Calculated properties

Crystal & Symmetry & System & Theory & Remark & Result & experimental value \\
\hline
monoclinic Al6Cu3Ni2Co & Pm & +1.5% (001) biaxial strain & PBEsol & - & longest Ni–neighbour distance in the first coordination sphere 2.533 Å; strain component in the direction normal to (001) -1.484 % & - \\
tetragonal PdUSb2 & P4/nmm & - & PET-OMat-S (machine-learned potential) & not the ground state & lowest ω_opt(Γ) (< 0 if imaginary) 47.66 cm-1 & - \\
tetragonal Ni4Pt & I4/m & +0.8% (001) biaxial strain & PBEsol+DMFT & - & maximum PM-phase persistent d-shell moment 0.319 μ_B; largest equal-time local magnetic moment of any d shell 1.050 μ_B; quasiparticle mass renormalization 2.030 & - \\
monoclinic Sn2Ti5HfO & Cm & - & optB88-vdW & - & density of states within about 0.2 eV of the Fermi energy 0.954 states/eV per atom & - \\
ClF & P21/c & - & B3LYP & - & calculated lowest direct bandgap 4.167 eV & - \\
hexagonal Bi2SnTi6 & P-62m & - & mBEEF & doubtful: the average over energy may be far from the value at the Fermi level itself, and can even change the other way & density of states within about 0.2 eV of the Fermi energy 0.798 states/eV per atom & - \\
orthorhombic BeSiSb2 & Amm2 & - & PBEsol & - & E_f 0.15 eV/atom & - \\
tetragonal In8CuAgNi2 & P422 & - & optPBE-vdW & - & E_f -0.04 eV/atom & - \\
Mo2N & P-31m & - & r2SCAN+rVV10 & - & density of states within about 0.2 eV of the Fermi energy 0.624 states/eV per atom & - \\
rhombohedral Sn6Si3C & R3m & - & PET-MAD-S 1.6 (machine-learned potential) & without LO-TO splitting & highest phonon wavenumber at q = 0 (without LO–TO splitting) 555 cm-1 & - \\
NbW2S3Te3 & Cm & +2.4% biaxial strain in the (100) plane & r2SCAN+D3(BJ) & - & lattice parameter along the a axis 13.58 Å; b lattice parameter 3.498 Å; lattice parameter c 10.70 Å; ρ 7.488 g cm⁻³; avg. NN distance r_NN 2.503 Å; smallest first-neighbour distance of sulfur 2.379 Å & - \\
Rh3Co4Ti & Pmm2 & - & SevenNet-0 (machine-learned potential) & without LO-TO splitting & highest phonon wavenumber at q = 0 (without LO–TO splitting) 257 cm-1 & - \\
spinel ZnGa2O4 & Fd-3m & - & r2SCAN & - & volume per atom 10.4 Å^3/atom & - \\
hexagonal AlAu2Zr & P6_3/mmc & - & r2SCAN & - & E_f -0.61 eV/atom & - \\
ScAl6GaP8 & P3m1 & - & r2SCAN & doubtful: the cell is unstable against strain in DFT & elastic tensor component C11 150.5 GPa; elastic tensor component C12 57.47 GPa; elastic tensor component C13 46.02 GPa; elastic tensor component C33 175.9 GPa; elastic tensor component C44 -0.85 GPa & - \\
hexagonal CoTiGe & P-62m & P = 10 GPa & PBEsol+DMFT & - & maximum PM-phase persistent d-shell moment 0.248 μ_B; largest equal-time local magnetic moment of any d shell 1.613 μ_B; quasiparticle mass renormalization 1.371 & - \\
tetragonal Al6YLu & P4/mmm & - & PET-OMAD-S (machine-learned potential) & - & E_f -0.41 eV/atom & - \\
hexagonal Al3Ga2PdHg3 & P-62m & - & PET-MAD-S 1.6 (machine-learned potential) & - & E_f -0.02 eV/atom & - \\
rhombohedral Al6RhCo & R3m & - & PBEsol & - & density of states within about 0.2 eV of the Fermi energy 0.576 states/eV per atom; spin polarization near the Fermi level -24.25 %; largest single-site spin moment (m_max) 1.222 μ_B & - \\
monoclinic Al7Co2Fe2 & C2/m & - & MACE-MPA-0 (machine-learned potential) & - & K_0 134 GPa & - \\
orthorhombic TaP & Cmcm & +2% equibiaxial strain in (001), other strain components zero & r2SCAN & - & density of states within about 0.2 eV of the Fermi energy 0.366 states/eV per atom; Fermi velocity averaged over the Fermi surface 5.501 10⁵ m/s; total energy per atom referenced to zero strain 6.057 meV per atom; mean in-plane normal stress in the tension-positive convention 3.515 GPa & - \\
hexagonal ScNaS2 & P6_3/mmc & - & SevenNet-l3i5 (machine-learned potential) & - & volume per atom 20.6 Å^3/atom & - \\
monoclinic VMnSe3 & P2_1/m & - & r2SCAN+rVV10 & - & largest single-site spin moment (m_max) 3.796 μ_B & - \\
triclinic InCdAg3Au4 & P-1 & P-1 site ordering, fraction of unlike pairs = 67% & HSE06 & doubtful: it includes the strain energy of another functional's geometry & relative energy E_rel (reference: Cm ordering) -0.772 meV per atom & - \\
monoclinic Cd4GeSiO8 & P2/m & - & SevenNet-l3i5+D3(BJ) (machine-learned potential) & without LO-TO splitting & highest phonon wavenumber at q = 0 (without LO–TO splitting) 720 cm-1 & - \\
monoclinic Pt2Cr & Cm & with the lattice vectors of CrIr2 & r2SCAN & doubtful: the cells may be in different spin or electronic states, so their differences needn't come from the stated change & magnetic moment 0.04 Bohr magnetons per atom & - \\
tetragonal ZrCaN2 & P4/nmm & - & r2SCAN & - & volume per atom 16.1 Å^3/atom & - \\
C18H16O4S2 & P21/c & at 4 GPa & M11 & - & calculated energy band gap 8.04 eV & - \\
orthorhombic AlTiO3 & Pnma & - & PBEsol & - & E_f -2.93 eV/atom & - \\
InSb & - & - & RPA@r2SCAN & - & relative energy vs. the C2/m polymorph -277.2 meV per atom & - \\
trigonal BiInTlH & P3m1 & - & LDA & without LO-TO splitting & highest phonon wavenumber at q = 0 (without LO–TO splitting) 1340 cm-1 & - \\
wurtzite GaAs & P63mc & -1.5% biaxial strain in the (11-20) plane & HSE06 & doubtful: two programs disagree under PBEsol & electron effective mass 0.15 m_0 & unstrained GaAs (phase not stated): electron mass 0.067 m_e (Γ minimum) \\